Simulation summary

compound  space group  case  method  remark  A$_{iso}$(³¹P) [MHz]  b(³¹P) (A∥ = a + 2b) [MHz]
zinc-blende silicon carbide  -  P-for-Si substitution adjacent to a C vacancy defect, 3C polytype, charge +2, spin 1/2, about C3v symmetry, nucleus: P with 3 C at 1.82 Å, part of the defect and with the most spin  DD-PBE0 on HSE06 geometries  the isotropic part lacks core polarization  980  137
gallium(III) phosphide  -  Cu-for-Ga substitution, charge 0, spin 1, about C3v symmetry, nucleus: P with 4 Ga at 2.36 to 2.38 Å, 5.92 Å from the atom with the most spin, mean of 6 alike  DD-PBE0 on HSE06 geometries  sensitive to the k-mesh; the isotropic part lacks core polarization  9.67  7.80
indium(III) phosphide  -  N-for-P substitution adjacent to a P vacancy defect, charge 0, spin 1/2, about C1 symmetry, nucleus: P with 4 In at 2.54 to 2.58 Å, 6.64 Å from the atom with the most spin  PBEsol on HSE06 geometries  this charge is never the stable one; the isotropic part lacks core polarization; in a test radical the isotropic part was over 25% off the all-electron value  64.8  5.62
zirconium orthosilicate  I4$_1$/amd  P-for-Si substitution adjacent to a Si vacancy defect, charge 0, spin 1/2, about Cs symmetry, nucleus: P with 4 O at 1.53 to 1.55 Å, part of the defect, 3.4 Å from the atom with the most spin  r2SCAN on HSE06 geometries  the isotropic part lacks core polarization  -0.29  0.74
gallium(III) nitride  -  Li-for-Ga substitution adjacent to a P-for-N substitution, charge +1, spin 1/2, about C1 symmetry, nucleus: P with 1 N at 1.75 Å, 1 Li at 2.28 Å and 2 Ga at 2.32 to 2.33 Å, part of the defect and with the most spin  DD-PBE0 on HSE06 geometries  this charge is never the stable one; the isotropic part lacks core polarization  270  183